DFT results

Compound  Symmetry  Case  Theory  Result
VHfS2Se2  -  sheet  HSE06 hybrid DFT  highest spin moment of any atom 1.538 Bohr magnetons
NiMnSe2  P-3m1  under an applied pressure of 2.5 GPa  HSE03  highest spin moment of any atom 4.155 Bohr magnetons
Cd3NiCr8O16  Cm  -  r2SCAN meta-GGA  highest spin moment of any atom 2.880 Bohr magnetons
VTl2CsF6  R-3  -  r2SCAN meta-GGA  highest spin moment of any atom 1.850 Bohr magnetons
FeSrCO2  P4/mmm  ferromagnetic (100) sheets with alternating magnetization  HSE06 hybrid DFT  highest spin moment of any atom 3.194 Bohr magnetons
TaTi2HfO8  Pmmm  -  revTPSS  highest spin moment of any atom 0.293 Bohr magnetons
perovskite MnRbF3  Pm-3m  +2% biaxial strain parallel to (001)  TPSS  highest spin moment of any atom 4.547 Bohr magnetons
V2Rb6O7  P21/c  -  r2SCAN meta-GGA  highest spin moment of any atom 0.870 Bohr magnetons
Mn5Sn2Li5O12  C2  -  r2SCAN meta-GGA  highest spin moment of any atom 4.510 Bohr magnetons
VK2RbO4  P-1  -  PBE+U  highest spin moment of any atom 0.000 Bohr magnetons
Ga3CoEu8  P63mc  -  PBE+U  highest spin moment of any atom 6.830 Bohr magnetons
TiCaCl5  C2/c  +1.5% uniaxial deformation along [001]  DFT (PBEsol)  highest spin moment of any atom 0.762 Bohr magnetons; elastic strain energy 0.836 meV/atom; uniaxial stress (tension positive) 0.904 GPa